Computed values

initially bare tetragonal SrTiO3(001), SrO-ended, after adsorbing 7.4 HBr per nm², 1.21 nm² cell | r2SCAN+rVV10 (remark: a rebuilt layer, which a real surface needn't reach; from a provisional projection) | average ICOHP of the H-O bonds for added H coordinated to 1 O -9.39 eV | mean ICOBI per H–O bond, added H with 1 O neighbors 0.76
α-MoO3(010) (initially bare) at a coverage of 3.1 HCl/nm², lateral cell area of 1.29 nm² | r2SCAN+rVV10 (remark: a rebuilt layer, which a real surface needn't reach; from a provisional projection; the slab may be too thin) | average ICOHP of the H-O bonds for added H coordinated to 1 O -8.87 eV | mean ICOBI per H–O bond, added H with 1 O neighbors 0.69